Calculations on a C atom (in C5H8O2; bonded to 3 H and C; one of 2 alike) of reacted acetylacetone (enol) (turned into C6H11O2 (with CH3 from the slab, on Si)) on α-cristobalite SiO2(101) with OSiMe3 and OH coverages of 2.4 and 2.4 nm⁻² (0.61 nm⁻² coverage) with HSE06 ΔSCF on r2SCAN+rVV10 geometries (remark: its lab check passed, but had no case like this; one of several forms of this termination; other products may be lower) yield a C 1s binding energy (referenced to the vacuum level of the adsorbate-free surface, calibrated to one measured line) of 289.40 eV.